low-density non-crystalline SiO2, one CH4 molecule, at one cell's bottleneck, in a ring of 9 Si and 9 O atoms, centred 2.6 Å from the nearest atom of the undisturbed glass, closest contact H to O 2.38 Å, at the transition state / r²SCAN+rVV10 (remark: the glass is a bond-switching model) / harmonic wavenumber of the guest with the glass held still (13th highest mode): 110 cm-1